| Formula | Case | Theory | Remark | Result |
|---|---|---|---|---|
| NH3 adsorbed on Al/Cu-terminated η2-CuAl(001) (axes b < c < a) | - | rev-vdW-DF2 | - | shortest N-Al distance (adsorbate N, surface Al) 2.05 angstrom; N-H bond length of the adsorbed species 1.03 angstrom |
| additional N adatom on Al/Sc-terminated Al3Sc(111) already covered with 12.1 N per nm² | periodic surface cell of 1.16 square nanometres | rev-vdW-DF2 | the surface itself rearranges; the layer rearranges into a lower form than its reference; the layer has a lower arrangement that the search missed; may include a further rebuilding of the surface | shortest N-Al distance (adsorbate N, surface Al) 1.78 angstrom; shortest N-Sc distance (adsorbate N, surface Sc) 1.99 angstrom |